Computed values

| crystal | space group | system | method | remark | result |
|---|---|---|---|---|---|
| IrSi growth on Si-terminated IrSi(011) (unit cell with b < a < c) by thermal ALD with IrF₆, Si₂Cl₆ and H₂ dosed in that order | - | doses: 10 Pa for 2 s then 100 Pa for 10 s then 100 Pa for 10 s, with 5 s purges | a mean-field microkinetic model on optB88-vdW//rev-vdW-DF2 (worse than guessing on published processes) | this model missed its lab check; saturation is unsure, as dense layers rebuild the surface; no growth of IrSi; that may be false, as this functional puts deposition too far uphill | net GPC (Ir, 100 °C) 0.00 atoms/nm²; net GPC (Si, 100 °C) 0.00 atoms/nm²; net GPC (Ir, 200 °C) 0.073 atoms/nm²; net GPC (Si, 200 °C) 0.00 atoms/nm² |
| amorphous SiO₂ with 4.1 OH per 100 Å² of surface | - | reaction O-H* + MoCl5 → O-MoCl4* + HCl at a full inhibitor layer of butyl(dimethylamino)dimethylsilane (bound by SiMe2(nBu)(NMe2) + H* → SiC6H15* + C2H7N; 2.1 per nm²), less one molecule per cell,, 1.45 nm² cell | r2SCAN+rVV10 | one patch of a glass that a learned potential made; the slab has a lower form | transition-state H–Cl distance (reacting atoms) 1.47 Å; transition-state Mo–O distance (reacting atoms) 2.03 Å; transition-state O–H distance (reacting atoms) 1.30 Å; transition-state Mo–Cl distance (reacting atoms) 2.71 Å |
| native oxide of tungsten, modeled as amorphous WO₃ with 4.1 OH per nm² | - | reaction O-H* + HfCl4 → O-HfCl3* + HCl at a full inhibitor layer of acetic acid (bound by AcOH + OH* → C2H3O2* + H2O; 3.4 per nm²), less one molecule per cell,, 1.46 nm² cell | rev-vdW-DF2//r2SCAN+rVV10 | not checked against measurements; one patch of a glass that a learned potential made | apparent activation energy relative to the separated reactants -0.29 eV; ΔETS = ETS(with inhibitor) − ETS(without inhibitor), best site on each surface 0.31 eV; reaction energy with the products still adsorbed, referenced to the separated reactants -0.34 eV |
| B- and P-doped silica glass with B:P:Si = 3:2:14 (simulated as Si₂₈B₆P₄O₇₅) | - | reaction B-O + HCl → B-Cl + H-O of one molecule with one B-O bond, at one 1.37 Å bond picked for a low transition state, with the attacked B bonded to 3 O, and the leaving O to 1 B and 1 Si at an angle of 118° to the bond | r2SCAN on r2SCAN+rVV10 geometries | barely checked against measurements; the glass is a bond-switching model; probably about 0.2 eV too low, to judge by coupled cluster on molecules; the attacked bond doesn't fully break | transition-state energy relative to the gas-phase molecule and pristine glass 1.00 eV; activation energy relative to the molecule's lowest-energy state next to the bond 1.33 eV |
| gold cluster (n = 6) on a bare TiC(100) substrate | - | unreacted with the surface | r2SCAN+rVV10 | this method missed its lab check | energy of the heaped or upright form less the flat-lying form -0.67 eV |
| dissociation of adsorbed BH₂Cl into adsorbed BHCl and H on Cu(111) | - | - | harmonic transition-state theory on RPBE//rev-vdW-DF2 | - | log10 of the rate constant of the forward reaction in s⁻¹ at 200 °C 9.3; log10 of the rate constant of the forward reaction in s⁻¹ at 300 °C 10.0; log10 of the rate constant of the forward reaction in s⁻¹ at 400 °C 10.5; log10 of the reverse rate coefficient in s⁻¹ per surface site at 300 °C, for unit coverages of the reacting species 10.9; log10 γ at 300 °C, γ = reaction probability per gas-surface collision -4.7 |
| HF/a-HfO₂ at 3.3 HF adsorbed per nm², with 6.7 OH per nm² before adsorption | - | removal of one surface atom as H2O(g), 1.20 nm² cell | HSE06//r2SCAN+rVV10 | not checked against measurements; a rebuilt layer, which a real surface needn't reach; an upper bound; one patch of a glass that a learned potential made | energy cost of removal at the easiest site found, with any ligands abstracted from the surface 0.65 eV |
| w-Al₀.₆₇Sc₀.₃₃N:La with La at 8.33% of cation sites | - | (0001) film at +1% biaxial strain, one quasi-random Al28Sc16La4N48 cell | r2SCAN+rVV10 | this method missed its lab check | εxx^∞ (x ⊥ c) 5.47; electronic dielectric constant along [0001] 5.61 |
| N on O's site in amorphous In-Zn oxide (In:Zn = 1:3) | - | at an O site originally bonded to Zn at 1.93 Å, Zn at 2.02 Å, Zn at 2.03 Å, In at 2.11 Å | HSE06 | a learned potential made the glass; not checked against measurements, and a related check on crystals missed; a single hole may be bound too weakly; one site in one model | (+/0) thermodynamic transition level below the conduction band edge 0.60 eV; (0/-) thermodynamic transition level below the conduction band edge 0.74 eV; (+/0) thermodynamic transition level above the valence band edge 1.47 eV; (0/-) thermodynamic transition level above the valence band edge 1.33 eV |
| zirconia | #137 | copper interstitial (Cuᵢ), in the growth that favours it most, with chemical potentials relative to the elements of 0 eV for Cu | r2SCAN with HSE06 band edges | a lower state may be missing; not checked against measurements | E_form at the VBM (q = +3) -3.68 eV; E_form at the VBM (q = +2) -2.23 eV; E_form at the VBM (q = +1) 0.00 eV; E_form at the VBM (q = -1) 10.04 eV; formation energy (EF = Eg/2) 2.85 eV |
| [Ta(C₅H₇O₂)(OH)₄] in water | - | octahedral, singlet, ligand bound by 2 carbonyl O; ligand, in any protonation state: acetylacetonate | B3LYP-D4/C-PCM with no outer waters | - | shortest bond length from Ta to the ligand's carbonyl O 2.098 Å; longest bond length from Ta to the ligand's carbonyl O 2.143 Å; shortest Ta–OH bond length 1.926 Å; maximum Ta–OH bond distance 1.958 Å |
| the gas-phase dissociative electron attachment e⁻ + Si(NH2)(OMe)3 → Si(NH2)(OMe)2 + OCH3⁻ | - | - | ωB97M-V//ωB97X-D3(BJ) | not checked against measurements | thermodynamic energy threshold E_thr at 0 K 3.86 eV |
| gas-phase electron-impact dissociative ionization C₂H + e⁻ → H⁺ + C2 + 2e⁻ | - | parent molecule: ethynyl radical | r2SCAN-D4//ωB97X-D3(BJ) | not checked against measurements | thermodynamic energy threshold E_thr at 0 K 18.53 eV |
| reaction acac* + HI* → Hacac* + I* on Ru(0001) | - | Hacac: acetylacetone (enol), acac: acetylacetonate | rev-vdW-DF2 | - | iodine-hydrogen distance in the activated complex (bond being broken) 1.72 Å; O-H bond length in the transition state (forming bond) 1.98 Å; imaginary frequency of the transition state (magnitude, rigid slab) 75 cm-1; net atomic Bader charges summed over the adsorbate in the transition state -1.00 e; ZPE(TS) − ZPE(reactant state) -0.01 eV |
| initially bare Mo(110), after adsorbing 10.7 Br per nm² | - | reaction Br(g) → Br(surface), 0.84 nm² cell | r2SCAN+rVV10 | this method missed its lab check | avg. reaction energy, zero to current coverage -3.38 eV |
| the gas-phase reaction Zr(nPr)Cl3 → ZrHCl3 + propene | - | - | transition-state theory on r2SCAN-D4//PBE0-D3(BJ) | not checked against measurements; the saddle lies below the separated products | log10 k_uni (s⁻¹) in the high-pressure limit at 200 °C 0.9; log10 k_uni (s⁻¹) in the high-pressure limit at 300 °C 3.0; log10 k_uni (s⁻¹) in the high-pressure limit at 400 °C 4.5 |